PtTeSe in P3m1 was studied in r2SCAN+rVV10, where its Pt 5d electron count per atom (filled states) equals 8.6, its DOS-weighted average of E − E_F over occupied Pt 5d states equals -4.37 eV, its Te 5s electron count per atom (filled states) equals 1.9, its DOS-weighted average of E − E_F over occupied Te 5s states equals -12.13 eV, its Te 5p electron count per atom (filled states) equals 3.9 and its DOS-weighted average of E − E_F over occupied Te 5p states equals -4.13 eV. CrSnSeF2 in P4/mmm was studied in r2SCAN, where its Se 4p electron count per atom (filled states) equals 4.6, its DOS-weighted average of E − E_F over occupied Se 4p states equals -4.14 eV, its F 2p electron count per atom (filled states) equals 5.7 and its DOS-weighted average of E − E_F over occupied F 2p states equals -6.60 eV. Within r2SCAN, Sr2In3Sn2 in C2/m, monoclinic is found to have a Sn 5p electron count per atom (filled states) of 3.0 and a DOS-weighted average of E − E_F over occupied Sn 5p states of -2.44 eV. Within r2SCAN, Sc2C in P-3m1, trigonal is found to have a Sc 3d electron count per atom (filled states) of 1.7, a DOS-weighted average of E − E_F over occupied Sc 3d states of -1.81 eV, a C 2p electron count per atom (filled states) of 3.5 and a DOS-weighted average of E − E_F over occupied C 2p states of -2.25 eV.